DFT results

## orthorhombic SrZnO2 (101) with a cubic Au (100) overlayer, coincidence cell 2
r2SCAN+rVV10 results
shortest distance across: 2.32 Å
interface dipole: 1.24 eV

## rhombohedral YOF (0001) with a cubic Si (111) overlayer, coincidence cell 3
r2SCAN+rVV10 results
shortest distance across: 1.78 Å

## cubic La2O3 (110) with a cubic Mo (110) overlayer
r2SCAN+rVV10 results
shortest distance across: 1.94 Å
interface dipole: 3.22 eV

## cubic GaN (110) with a tetragonal NbTe4 (100) overlayer
r2SCAN+rVV10 results
shortest distance across: 2.14 Å
interface dipole: -0.425 eV

## Fm-3m NiSi2(110) on Cm InGa3N4(010) [wurtzite (11-20)]
r2SCAN+rVV10 results
shortest distance across: 1.81 Å
interface dipole: 0.818 eV

## trigonal SiO2 (10-10) with a rhombohedral InGaZnO4 (11-20) overlayer
r2SCAN+rVV10 results
shortest distance across: 1.61 Å

## cubic ZnGa2O4 (100) with a cubic YPd3 (100) overlayer
r2SCAN+rVV10 results
shortest distance across: 2.31 Å
interface dipole: -1.31 eV

## hexagonal SrCuAs (10-10) with an orthorhombic Ta5B6 (111) overlayer
r2SCAN+rVV10 results
shortest distance across: 1.96 Å
interface dipole: 0.924 eV

## orthorhombic Y3GaO6 (110) with a trigonal PdTe2 (0001) overlayer
r2SCAN+rVV10 results
shortest distance across: 2.91 Å
interface dipole: 0.421 eV

## orthorhombic Sr3GeO (010) with a cubic YbHg (100) overlayer
r2SCAN+rVV10 results
shortest distance across: 2.26 Å
interface dipole: 1.25 eV

## cubic PbTe (100) with an orthorhombic AuSn4 (110) overlayer, coincidence cell 2
r2SCAN+rVV10 results
shortest distance across: 3.01 Å
interface dipole: 0.101 eV

## I4/mmm Hf3Te2(001) on P-4m2 Ga2AsP(001) [zincblende (100)]
r2SCAN+rVV10 results
shortest distance across: 3.24 Å
interface dipole: -0.515 eV